{"formula": "α-cristobalite SiO2(101) with 4.9 single silanols per nm²", "case": "band of the Si-O stretch of OH bonded to Si (mixed with the bend of OH bonded to Si; motion of the slab's own bonds; 6 modes per cell) at the reacting site before the step O-H* + SiMe3(OEt) → O-SiMe2(OEt)* + CH4, 1.6 nm² cell", "xc": "PBEsol", "mean bond distance of the stretching bonds [Å]": 1.641}